Ti3NbCu2Al6 (space group R3m) | DFT-r2SCAN | calculated density 4.833 g cm⁻³ | average nearest-neighbor distance 2.616 angstrom | length of lattice vector a 5.124 angstrom | c-axis lattice parameter 23.82 angstrom | mean nearest-neighbour (NN) distance of niobium for a coordination number of 16 2.983 angstrom | mean nearest-neighbour (NN) distance of titanium for a coordination number of 16 2.988 angstrom
Ca2RhAuN (space group No. 123) | DFT-r2SCAN | calculated density 6.918 g cm⁻³ | average nearest-neighbor distance 2.383 angstrom | length of lattice vector a 5.009 angstrom | c-axis lattice parameter 3.770 angstrom | mean distance d_avg of the 22 nearest atoms from the Au site 3.586 angstrom
CuZn2Ga (space group Pmm2) | DFT-r2SCAN | calculated density 7.926 g cm⁻³ | average nearest-neighbor distance 2.610 angstrom | length of lattice vector a 2.762 angstrom | b 4.155 angstrom | c-axis lattice parameter 4.821 angstrom | mean distance d_avg of the 12 nearest atoms from the Ga site 2.703 angstrom
Cu2AlBiO6 (space group No. 146) | DFT-r2SCAN | calculated density 7.135 g cm⁻³ | average nearest-neighbor distance 1.969 angstrom | length of lattice vector a 5.187 angstrom | c-axis lattice parameter 13.76 angstrom | mean distance d_avg of the 6 nearest atoms from the Cu site 2.098 angstrom
HgNi (space group No. 221) | DFT-r2SCAN | calculated density 14.31 g cm⁻³ | average nearest-neighbor distance 2.694 angstrom | length of lattice vector a 3.110 angstrom | mean distance d_avg of the 8 nearest atoms from the Hg site 2.694 angstrom; vs measured: HgNi (AuCu (L1_0) type, P4/mmm): density = 15.4 g/cm³ (X-ray density, X-ray diffraction)
SrYNO (space group No. 123) | DFT-HSE06 | calculated density 5.433 g cm⁻³ | average nearest-neighbor distance 2.479 angstrom | length of lattice vector a 3.505 angstrom | c-axis lattice parameter 5.137 angstrom | mean distance d_avg of the 6 nearest atoms from the Sr site 2.509 angstrom
K2Na2ZrS3Se (space group No. 8) | DFT-r2SCAN | calculated density 2.036 g cm⁻³ | average nearest-neighbor distance 2.675 angstrom | length of lattice vector a 9.851 angstrom | b 9.706 angstrom | c-axis lattice parameter 8.182 angstrom | conventional unit cell angle β 125.5 °
HfNb2AlC4 (space group No. 47) | DFT-r2SCAN | calculated density 8.161 g cm⁻³ | average nearest-neighbor distance 2.205 angstrom | length of lattice vector a 3.167 angstrom | b 4.489 angstrom | c-axis lattice parameter 6.288 angstrom | mean distance d_avg of the 6 nearest atoms from the Nb site 2.236 angstrom
Na6AsPS8 (space group No. 6) | DFT-r2SCAN | calculated density 1.966 g cm⁻³ | average nearest-neighbor distance 2.334 angstrom | length of lattice vector a 6.760 angstrom | b 8.526 angstrom | c-axis lattice parameter 7.333 angstrom | conventional unit cell angle β 90.25 °
In3SbS3 (space group No. 8) | DFT-r2SCAN | calculated density 4.285 g cm⁻³ | average nearest-neighbor distance 2.505 angstrom | length of lattice vector a 14.42 angstrom | b 4.197 angstrom | c-axis lattice parameter 7.354 angstrom | conventional unit cell angle β 101.5 °
ordered Ba0.25Sr0.75AgP0.5As0.5 (space group No. 8) | DFT-r2SCAN | calculated density 5.807 g cm⁻³ | average nearest-neighbor distance 2.831 angstrom | length of lattice vector a 18.71 angstrom | b 4.499 angstrom | c-axis lattice parameter 7.796 angstrom | conventional unit cell angle β 114.6 °
V4NiGa (space group No. 65) | DFT-r2SCAN | calculated density 7.045 g cm⁻³ | average nearest-neighbor distance 2.541 angstrom | length of lattice vector a 4.299 angstrom | b 8.398 angstrom | c-axis lattice parameter 4.338 angstrom | mean distance d_avg of the 14 nearest atoms from the Ni site 2.753 angstrom